{"compound": "H-precovered 4H-SiC(0001) surface with bilayer steps, bare only where the reaction needs open sites", "system": "reaction SiHCl3(g) → SiHCl2* + Cl* (dissociative adsorption; SiHCl2 goes to the C atom and Cl to the Si atom) at an atom of a step's edge and a top atom bonded to it (bare C and bare Si), 2.62 nm² simulation cell", "method": "r²SCAN+rVV10", "zero-point energy correction to the adsorption energy before reaction [eV]": 0.02, "zero-point vibrational contribution to the energy of reaction, with the separated reactants as the zero of energy and the product as the final state [eV]": 0.07}
{"compound": "Re adatom on pristine freestanding monolayer h-BN", "system": "adsorption minimum, periodically repeated 72-atom sheet", "method": "HSE06+rVV10 on r²SCAN+rVV10 geometries", "highest occupied eigenvalue aligned to the electrostatic vacuum potential on the atom's side [eV]": -4.79, "absolute LUMO level on the vacuum scale, atom side [eV]": -2.16}
{"compound": "clean Cu(111)", "system": "reaction SiH3(NSi2H6) → SiH3* + NSi2H6*, 0.88 nm² periodic slab model", "method": "r²SCAN+rVV10", "Bader charge on the reacting Si atom in the transition state [e]": 1.98, "Bader charge on the reacting N atom in the transition state [e]": -2.17}
{"compound": "Mo(CO)5 + SiH2Cl2 → Mo(SiH2Cl)Cl(CO)5 (gas phase, oxidative addition)", "method": "transition-state theory with Eckart tunneling on r²SCAN-D4//ωB97X-D3(BJ)", "remark": "the same calculation in ωB97M-V missed its lab check on rates; may be far slower at low pressure", "log₁₀ of the second-order rate constant (cm³ molecule⁻¹ s⁻¹) in the infinite-pressure limit at 100 °C": -17.6, "log₁₀ of the second-order rate constant (cm³ molecule⁻¹ s⁻¹) in the infinite-pressure limit at 200 °C": -17.1, "log₁₀ of the second-order rate constant (cm³ molecule⁻¹ s⁻¹) in the infinite-pressure limit at 300 °C": -16.7, "log₁₀ of the second-order rate constant (cm³ molecule⁻¹ s⁻¹) in the infinite-pressure limit at 400 °C": -16.4}
{"compound": "antiparallel bilayer of boron phosphide on MoS2 midway between AbA Ba and AbA Cb stacking", "system": "stacking notation starts at the bottom, capitals mark anions, common in-plane lattice imposed on the layers", "method": "HSE06-D3(BJ) on r²SCAN+rVV10 geometries", "remark": "not checked against measurements; sensitive to the layer spacing, which this method didn't relax", "energy relative to AbA Ba stacking [meV per unit cell]": -6.65}
{"compound": "freestanding (100)-oriented ZrO2 thin film 6 cation layers thick, cut from the ferroelectric orthorhombic Pca2_1 phase", "system": "bulk P along [001], H2O surface density of 4 per 26 Å² on each of the two faces", "method": "one-shot HSE06 on r²SCAN+rVV10 orbitals and geometries", "remark": "not checked against measurements; some molecules are loosely bound and turn easily; sensitive to the arrangement of H", "shift in bulk-based ionization potential from the bare-slab value (averaged over both surfaces) [eV]": -1.29}
{"compound": "amorphous HfO2 film surface with an areal OH density of 6.7/nm²", "system": "(cyclopentadienyl)tris(dimethylamido)hafnium adsorbed on a full inhibitor layer of butyltrihydroxysilane (bound by Si(nBu)(OH)3 + OH* → SiC4H11O3* + H2O; 4.2 per nm²), less one molecule per cell,, 1.19 nm² periodic slab model", "method": "rev-vdW-DF2//r²SCAN+rVV10", "remark": "not checked against measurements; includes a rearrangement of the surface; one patch of a glass that a learned potential made; the reference layer relaxed to a lower form", "E_ads of the molecule (negative = bound) [eV]": -0.78}
{"compound": "gas-phase reaction Al(C2H5)2Cp → Al(C2H5)2 + Cp", "method": "a collision-limit estimate on ωB97M(2)//PBE0-D3(BJ) with Lindemann falloff", "remark": "not checked against measurements", "log k upper limit (base 10, k in s⁻¹) at 300 °C and 100 Pa N2": -11.5}
{"compound": "12.5 cat.% P-doped tetragonal Hf0.5Zr0.5O2 (P42/nmc) with compensating vacancies on 3.12% of cation sites", "system": "fully relaxed Zr14Hf13P4O64 supercell, one special quasi-random structure", "method": "DFT (PBEsol)", "remark": "not checked against measurements; the tetragonal cell is distorted, and is tetragonal only on average", "tr(ε_∞)/3": 4.95}
{"compound": "two-atom system of uncharged N and O in free space", "system": "lowest electronic state found, head-on collision, vs. center-of-mass energy", "method": "scalar-relativistic PBE0", "remark": "not checked against measurements", "closest-approach distance at 1000 eV [Å]": 0.2326, "closest-approach distance at 3000 eV [Å]": 0.1281}
{"compound": "pseudomorphic Mo overlayer on Mg(0001)", "method": "RPBE", "remark": "the same calculation in r2SCAN+rVV10 missed its lab check on wetting", "formation energy per atom of monolayer 1 relative to the unstrained bulk metal (negative = wetting) [eV]": 2.55, "differential formation energy per atom of monolayer 2 (reference: unstrained bulk metal) [eV]": -0.83, "differential formation energy per atom of monolayer 3 (reference: unstrained bulk metal) [eV]": 1.10, "surface energy change Δγ at 1 ML, with the film metal referenced to its bulk [J m⁻²]": 4.52, "binding energy per atom of the first monolayer relative to free atoms (positive = bound) [eV]": 3.10, "first-monolayer subsurface energy relative to the surface overlayer, per atom (negative if burial is favoured) [eV]": -0.91}
{"compound": "amorphous SiO2 with 4.1 Si-CH3 per nm²", "system": "F atom (bonded to Si of the surface) of reacted atomic F (bonded to the surface, from which CH3 came loose), coverage 0.69 per nm²", "method": "r²SCAN+rVV10", "remark": "one small patch, and a learned potential made the glass; other products may be lower", "F–Si bond length to the surface [Å]": 1.58, "z − z(top heavy atom of the adsorbate-free surface) [Å]": -0.5}
{"compound": "reaction acac* → CH3C(CH)O* + CH3CO* on Al-terminated RuAl(100)", "system": "acac: acetylacetonate", "method": "harmonic transition-state theory on optB88-vdW//rev-vdW-DF2", "remark": "the same calculation in rev-vdW-DF2 missed its lab check on barriers", "200 °C forward rate constant, log10(k/s⁻¹)": 8.8, "300 °C forward rate constant, log10(k/s⁻¹)": 9.6, "400 °C forward rate constant, log10(k/s⁻¹)": 10.1, "log₁₀(k_−1/s⁻¹), reverse step, per site with θ = 1 for each reacting adsorbate, T = 300 °C": 10.6}
{"compound": "gas-phase dissociative electron attachment e⁻ + SiMe3Et → SiMe2Et + CH3⁻", "method": "r²SCAN-D4//ωB97X-D3(BJ)", "remark": "not checked against measurements", "thermochemical threshold E_th(0 K) [eV]": 3.75}
{"compound": "GaAs (110) surface, bare before adsorption, with 13.3 × 10¹⁴ Cl atoms/cm² adsorbed", "system": "in-plane supercell area: 1.35 nm2", "method": "HSE06//r²SCAN+rVV10", "remark": "a rebuilt layer, which a real surface needn't reach; r2SCAN+rVV10 missed its lab check on level shifts", "highest occupied state of the slab relative to the vacuum level [eV]": -7.46, "LUMO energy of the slab with respect to the vacuum level [eV]": -5.80}
{"compound": "polar o-ZrO2 with 3.12% of the cations replaced by Ca and 1.56% of the O sites left vacant as compensation", "system": "(001) film, +2% epitaxial strain, one Zr31CaO63 SQS supercell", "method": "DFT (r2SCAN)", "remark": "not checked against measurements", "a-axis lattice constant [Å]": 5.394, "cell parameter b [Å]": 5.177, "lattice parameter c [Å]": 5.060}
{"compound": "ionizing collision of an electron with a free ReOCl3 molecule producing ReCl3 + O⁺ + 2e", "method": "ωB97M-V//ωB97X-D3(BJ)", "remark": "not checked against measurements", "thermochemical threshold E_th(0 K) [eV]": 19.93}
{"compound": "AlN(0001), with NH2 on three in four of the top Al atoms and NH3 on the rest", "system": "reaction Mo(MeCp)(CO)2(NO) → Mo(MeCp)(CO)(NO)* + CO (Mo(MeCp)(CO)2(NO) = dicarbonyl(methylcyclopentadienyl)(nitrosyl)molybdenum), 1.00 nm² cell, gas at 10 Pa", "method": "transition-state theory on rev-vdW-DF2//r²SCAN+rVV10", "remark": "this method missed its lab check on sticking probabilities; the polar slab has an unscreened field", "Arrhenius activation energy of the reaction from the adsorbed state at 250 °C [eV]": 1.71, "log10 of the forward rate constant from the adsorbed state (s⁻¹) at 250 °C": -3.7, "log10(k_rev/s⁻¹) at 250 °C": 6.5, "decadic logarithm of the reaction probability per incident molecule at 250 °C": -16.8}
{"compound": "Si(111) capped by a monolayer of H, one on each topmost Si", "system": "etch step (*Si)3SiH + Br2(g) → (*Si)3SiBr + HBr(g) (Br2 replacing H), in-plane supercell area: 1.15 nm2", "method": "HSE06-D3(BJ)//r²SCAN+rVV10", "remark": "not checked against measurements", "adsorption energy before reaction (negative if bound) [eV]": -0.37, "best-site net reaction energy including product desorption, relative to the separated reactants [eV]": -2.05}
{"compound": "TaC", "space_group": "Fm-3m", "system": "Co migration by the vacancy mechanism, on C's site, paired with a vacancy of C, rich limits set by the pure elements or spontaneous vacancies, ignoring other compounds", "method": "PBEsol on r²SCAN geometries", "remark": "the same calculation in r2SCAN missed its lab check; diffusion in real samples may be far faster", "activation energy for diffusion including vacancy formation in the tantalum-rich limit [eV]": 2.52, "activation energy for diffusion including vacancy formation in the carbon-rich limit [eV]": 2.95}
{"compound": "AuCu3-type ScPd3", "system": "structure optimized with r2SCAN", "method": "DFT (r2SCAN)", "ρ₀ × λ, isotropic constant electron mean free path [×10⁻¹⁶ Ω m²]": 12.0}
{"compound": "fluorite ceria", "system": "F_O center, chemical potentials referenced to the elemental phases", "method": "r²SCAN with HSE06 band edges", "remark": "not checked against measurements", "defect formation energy at mid-gap [eV]": -2.17, "thermodynamically stable charge state at E_F = E_VBM + E_g/2 [e]": 1}
{"compound": "O interstitial in amorphous In-Ga-O (In:Ga = 1:1)", "system": "at a site where it rests at charge 0 as a peroxide ion, with O bonded to Ga at 1.92 Å, Ga at 2.08 Å, In at 2.56 Å, and O bonded to Ga at 2.07 Å, In at 2.12 Å", "method": "hybrid DFT (HSE06)", "remark": "a learned potential made the glass; not checked against measurements, and a related check on crystals missed; a single hole may be bound too weakly; one site in one model", "correlation energy U including structural relaxation [eV]": -0.32}
{"compound": "amorphous InGaZnO4 of low density (5.53 g/cm³)", "system": "O atom (bonded to 1 In, 1 Ga and 2 Zn; 3.31 Å from the defect) at interstitial H (charge -1; as a hydroxyl; nearest metals Ga at 2.6 Å, Ga at 2.7 Å, Zn at 2.8 Å, In at 2.9 Å and In at 3.0 Å)", "method": "DFT (r2SCAN)", "remark": "not checked against measurements; a learned potential made the glass; metals trap two of the electrons, and in HSE06 such forms are almost never as stable as charge +1; includes a lasting rearrangement of the glass; without the cell's charged background, about 0.2 eV higher per unit of positive charge; with the core hole its sign may differ", "ΔE_B(O 1s, initial state) with respect to the pristine-film O average [eV]": 0.41, "initial-state oxygen 1s core-electron binding energy minus that of the same atom without the defect [eV]": -0.03}
{"compound": "HfO2/SiO2 on Si(001) (model 2)", "system": "O atom (bonded to 2 Si at 1.63 to 1.67 Å with an angle of 130°; 3.3 Å from the defect's centre; 1.1 Å into the amorphous SiO2 from the Si/SiO2 interface at the channel's lower face) at a Si dangling bond (backed by three Si) (charge 0; spin moment 1 μB; 0.6 Å into the Si from the Si/SiO2 interface at the channel's lower face) in a stack", "method": "HSE06 ΔSCF", "remark": "atoms' shifts narrowly missed their lab check; one small model of the interface; the mean of any spin-split line", "O 1s CLS vs. the average BE in the interior of the defect-free a-SiO2 layer atop the channel [eV]": -1.05}
{"compound": "Hf(N(CH3)2)2(NH3)Cp adsorbed on Hf/N-terminated HfN(100)", "method": "rev-vdW-DF2", "remark": "the program warned about an electronic state", "shortest interfacial Hf–N bond, adsorbate Hf to surface N [Å]": 2.35, "shortest adsorbate-surface Hf-Hf bond length [Å]": 3.22, "shortest interfacial N–Hf bond, adsorbate N to surface Hf [Å]": 2.30, "shortest interfacial C–Hf bond, adsorbate C to surface Hf [Å]": 2.59, "longest Hf-N bond length in the adsorbate [Å]": 2.46, "longest C-N bond length in the adsorbate [Å]": 1.47}
{"compound": "H-covered Ge(111)", "system": "reaction SiCl4(g) + H* → SiCl3* + HCl(g) (exchange with a surface group; the two bonds swap partners) at a surface Ge atom, 1.25 nm² simulation cell", "method": "transition-state theory on r²SCAN+rVV10", "remark": "not checked against measurements", "log10 of the reaction rate per free site in s⁻¹ from the gas at 1 Torr and 300 °C": -15.4, "log10 of the reaction rate per free site in s⁻¹ from the gas at 1 Torr and 400 °C": -12.7, "log10 of the reaction rate per free site in s⁻¹ from the gas at 1 Torr and 500 °C": -10.7, "log10 of the rate coefficient in s⁻¹ for crossing the barrier out of the adsorbed state at 300 °C": -6.3, "log10 of the rate coefficient in s⁻¹ for crossing the barrier out of the adsorbed state at 400 °C": -3.4, "log10 of the rate coefficient in s⁻¹ for crossing the barrier out of the adsorbed state at 500 °C": -1.3}
{"compound": "rutile TiO2 with 2 Al for Ti and 1 O vacancy in 8 formula units", "system": "lowest arrangement found, (101) film strained 50% of the way to the lattice of IrO2, space group P1, the ideal rutile cell's axes, single domain at 0 K and fixed strain", "method": "DFT (PBEsol)", "remark": "the same calculation in r2SCAN+rVV10 missed its lab check; undoped rutile TiO2 comes out much too soft", "smallest principal value of the zero-frequency dielectric tensor": 28.6, "median eigenvalue of the static permittivity tensor ε_s": 29.8, "static dielectric constant κ along the highest-permittivity principal axis": 79.2}
{"compound": "NH2/NH-terminated β-Si3N4(0001) (6.0 NH2 nm⁻², 6.0 NH nm⁻²)", "system": "band of the scissor of NH2 bonded to Si (one mode per cell) at the reacting site after the step N-H* + SiMe3Cl → N-SiMe2Cl* + CH4, slab model with a cell area of 1.5 nm²", "method": "DFT (PBEsol)", "remark": "such values missed their lab check in r2SCAN+rVV10; the product may have lower forms", "ω_harm [1/cm]": 1453}
{"compound": "free-standing (01-11) film of 2 cation layers cut from hexagonal (P-3m1) La2O3", "system": "indexed with a = 3.9 Å, b = 3.9 Å, c = 6.1 Å, no adsorbates", "method": "r²SCAN+rVV10", "remark": "not checked against measurements", "effective coordination number in cation layer 1 from the surface, averaged over both faces": 5.0}
{"compound": "Mo(CO) + H⁻ channel of DEA to gaseous MoH(CO)", "method": "PBE0-D3(BJ)//ωB97X-D3(BJ)", "remark": "not checked against measurements", "thermochemical threshold E_th(0 K) [eV]": 2.09}
{"compound": "zinc-blende aluminum arsenide", "space_group": "F-43m", "system": "La_Al center, electrically neutral", "method": "r²SCAN + T-matrix", "remark": "not checked against measurements", "phonon frequency at the scattering resonance [THz]": 1.0}